Calculated properties

Formula & System & Functional & Remark & Core-level Al 2p3/2 binding energy (from the vacuum level of the adsorbate-free surface, calibrated to one measured line) [eV] \\
\hline
AlN(0001) surface with three F atoms per four surface Al atoms & surface Al atom (bonded to 3 N and F; 1.8 Å below the adsorbate-free surface's top heavy atom) beside intact adsorbed CO, coverage 1.00 per nm² & r2SCAN ΔSCF on r2SCAN+rVV10 geometries & its lab check passed, but had no case like this; the slab has an unscreened polarization field; the slab's own field lowers the top's lines by roughly 0.55 eV against the substrate's; its calibration, in a metal, may not carry over; a bond of the surface opens & 81.08 \\